DFT results

compound  system  theory  remark  mean internuclear distance r of the bonds taking part in the stretch [Å]
a-SiO2 with 4.1 surface OH sites per nm²  band of the symmetric C-H stretch of CH3 bonded to C (mixed with the antisymmetric C-H stretch of CH3 bonded to N; one mode per cell) at the reacting site after the step O-H* + O-Hf(NEtMe)3* → (O)2Hf(NEtMe)2* + HNEtMe (earlier: Hf(NEtMe)4 binds at O-H and loses NEtMe as HNEtMe), 1.5 nm² cell  DFT (PBEsol)  one small patch, and a learned potential made the glass; the product may have lower forms  1.103